compound	space group	system	method	remark	result	experimental value
ordered SnSe1.25S0.75	Cm	+4.5% uniaxial strain along [001]	r2SCAN+D3(BJ)	-	hole eff. mass (directional harmonic avg.) 0.772 m₀	-
B11 ZrAg	-	-1.5% biaxial strain in the (100) plane	PBEsol	without LO-TO splitting	maximum zone-center phonon frequency (no LO-TO splitting) 217 1/cm	-
YLuCl6	-	sheet, +1.5% biaxial strain in its plane	PBEsol	-	E_vac − E_CBM 3.14 eV	-
HfSi	Cmmm	-	PBEsol	doubtful	cell parameter along the b axis 4.621 Å	-
VS2	-	sheet	PBEsol	-	workfunction 5.50 eV	-
GeSe	-	sheet, on the lattice of GeS	PET-OMAD-S (machine-learned potential)	-	minimum optical phonon frequency ω_min at the Γ point (imaginary modes negative) 76.54 1/cm	-
InSrN	P42/mmc	-	PET-MAD-S 1.6 (machine-learned potential)	-	C44 33.57 GPa; Poisson's ratio (Voigt–Reuss–Hill average) 0.258; longitudinal wave velocity of the polycrystalline aggregate 4.401 km s⁻¹; polycrystalline transverse sound velocity 2.514 km s⁻¹; Debye temperature from elastic constants 299.2 K	-
TaNbRu5Pt	Pmm2	-2% biaxial strain in the (001) plane	PBEsol	-	average DOS within approximately ±0.2 eV of the Fermi level 0.956 states/eV per atom; E_strained − E_unstrained 17.09 meV/atom; average in-plane stress (σ_xx + σ_yy)/2 (tensile > 0) -9.098 GPa	-
CuZnSn2O6	R3	-	PBE	-	D_calc 6.476 g/cc; average distance from each atom to its closest neighbor 2.065 Å; cell length a 5.371 Å; unit cell dimension c 14.24 Å; Cu-site bond length averaged over the 6 nearest neighbours 2.158 Å	-
In2AsSb	P-4m2	-	LDA	doubtful	C44 30.54 GPa; Poisson's ratio (Voigt–Reuss–Hill average) 0.306; Vickers hardness predicted by an empirical model 3.513 GPa; longitudinal wave velocity of the polycrystalline aggregate 3.795 km s⁻¹; polycrystalline transverse sound velocity 2.006 km s⁻¹; Debye temperature from elastic constants 213.4 K	-
WMoN2I2	P-6m2	-	PBE+D3(BJ)	-	computed bandgap 0.00 eV	-
NiAs-type BaO	-	-	PBEsol	-	computed lowest direct band-gap energy E_dir 2.441 eV	BaO (NaCl type, Fm-3m): smallest direct gap 3.98 eV (single crystal, 2 K, direct gap at X point)
rhombohedral BiAlO3	R3c	-1% biaxial strain in the (0001) plane	PBE	-	computed bandgap 2.83 eV	-
ordered In0.5Sc0.5N	P4/mmm	-	SevenNet-l3i5 (machine-learned potential)	-	C44 92.91 GPa	-
PdPb2	I4/mcm	+1% biaxial strain in the (001) plane	r²SCAN	-	average DOS within approximately ±0.2 eV of the Fermi level 0.482 states/eV per atom; E_strained − E_unstrained 1.576 meV/atom; average in-plane stress (σ_xx + σ_yy)/2 (tensile > 0) 1.095 GPa	-
ordered Hf0.375Ti0.625N	Pmmm	+1.6% uniaxial strain along [100]	PBEsol	-	average DOS within approximately ±0.4 eV of the Fermi level 0.428 states/eV per atom	-